Computed values

HSE06-D3(BJ)//r2SCAN+rVV10 run on amorphous SiO₂ surface bearing 4.1 OH groups per nm², reaction O-H* + AsH3 → O-AsH2* + H2, supercell area of 1.45 nm² (remark: r2SCAN+rVV10 missed its lab check on barriers; one patch of a glass that a learned potential made; the slab has a lower form) finished: activation barrier from the adsorbed state = 2.79 eV, ΔE_TS (vs. separated reactants) = 2.26 eV
RPBE//r2SCAN+rVV10 run on Si(111) capped by a monolayer of H, one on each topmost Si, etch step (*Si)SiH(OH)2 + H2O(g) → *SiH + SiH(OH)3(g) (H2O breaking the last Si-Si back bond), cell area 1.15 nm² (remark: r2SCAN+rVV10 missed its lab check on barriers) finished: activation energy from the adsorbed state = 1.31 eV, apparent activation barrier relative to the separated reactants = 1.18 eV, reverse activation energy from the adsorbed products = 2.11 eV